Simulation summary

Within PBEsol, monoclinic V2ZnMgF10 in C2 is found to have a highest spin moment of any atom of 1.851 μB.